r²SCAN gives orthorhombic BaBrS (Immm, no. 71) (remark: doubtful) a hole mass (harmonic mean over directions) of 3.413 m_e.
r²SCAN gives orthorhombic Br4In3Tl (Cmmm, no. 65) (remark: doubtful) a hole mass (harmonic mean over directions) of 0.300 m_e.
optB88-vdW predicts that orthorhombic Ba3BrCl5 (Amm2, no. 38) has a hole mass (harmonic mean over directions) of 2.564 m_e and an energy of mixing from BaBr2 and BaCl2 in the P-62m structure of 20.14 meV/atom.
MGGAC gives triclinic Br4CdH4Hg3 (P1, no. 1) a hole mass (harmonic mean over directions) of 5.151 m_e.
GGA-PBEsol predicts that orthorhombic Br2CdCl2Li2 (Cmmm, no. 65) (remark: doubtful) has a hole mass (harmonic mean over directions) of 0.700 m_e.
r2SCAN+D3(BJ)-ATM gives tetragonal BaCa2O4Sr (P4/mmm, no. 123) (remark: doubtful) a hole mass (harmonic mean over directions) of 0.812 m_e.
GGA-PBEsol predicts that Cs2CN2 (C2/m) has a hole mass (harmonic mean over directions) of 1.737 m_e.
r²SCAN gives rhombohedral Al7As5PSb (R3m, no. 160) a hole mass (harmonic mean over directions) of 0.302 m_e.
TASK gives Cs3AuO (Pm-3m) a hole mass (harmonic mean over directions) of 1.093 m_e.
GGA-PBEsol predicts that tetragonal Al2CO (aluminum monoxycarbide) (I-42d, no. 122) has a hole mass (harmonic mean over directions) of 1.260 m_e, a shear modulus (Hill average) of 77.99 GPa, a Young's modulus (Hill average) of 201.2 GPa, an elastic constant C11 of 196.8 GPa and an elastic constant C12 of 148.4 GPa.
GGA-PBEsol predicts that rhombohedral HfMgO6Y2 (R-3, no. 148) has a hole mass (harmonic mean over directions) of 1.339 m_e, a shear modulus (Hill average) of 69.28 GPa, a Young's modulus (Hill average) of 172.2 GPa, an elastic constant C11 of 316.2 GPa and an elastic constant C12 of 122.2 GPa.
r2SCAN+D3(BJ)-ATM predicts that monoclinic ordered Zr0.5Ti0.5Br4 (P2, no. 3) (remark: doubtful) has a hole mass (harmonic mean over directions) of 1.310 m_e.
HSE12 gives monoclinic Cd2O4V (C2/m, no. 12) (remark: doubtful) a hole mass (harmonic mean over directions) of 1.510 m_e.
r²SCAN predicts that rhombohedral Ga2O6Zn3 (R3m, no. 160) has a hole mass (harmonic mean over directions) of 1.120 m_e.
optB88-vdW predicts that tetragonal Cs2I5STa (I4mm, no. 107) has a hole mass (harmonic mean over directions) of 0.808 m_e.
GGA-PBEsol predicts that NaMgTlF4 (I4mm) has a hole mass (harmonic mean over directions) of 0.979 m_e.